crystal & system & functional & result \\
\hline
[HfCl$_6$]²⁻ anion in water & oct., spin mult. 1 & B3LYP-D4/C-PCM with 12 explicit outer waters & average first-shell Hf–Cl distance 2.494 Å; n$_{HB}$ donated to outer-shell waters 0.00; number of H-bonds accepted by the solute from the outer waters 7 \\
[HfCl(OH)$_5$]²⁻ anion in water & oct., spin mult. 1 & B3LYP-D4/C-PCM with 12 explicit outer waters & average first-shell Hf–Cl distance 2.658 Å; average hafnium–hydroxide bond distance 2.094 Å; n$_{HB}$ donated to outer-shell waters 2; number of H-bonds accepted by the solute from the outer waters 9 \\